Simulation summary

PET-MAD, on structures that it relaxed and DFT didn't gives the TiPd4Zn3 (0 0 1) surface (P21/m) (remark: on (001), C next to Pd, O to Zn) a barrier to splitting gaseous CO2 by a learned potential, which relaxed the structures of 0.98 eV, a barrier to splitting adsorbed CO2 by a learned potential, which relaxed the structures of 1.19 eV and a transition-state energy for splitting CO2 by a learned potential, which relaxed the structures of 0.98 eV.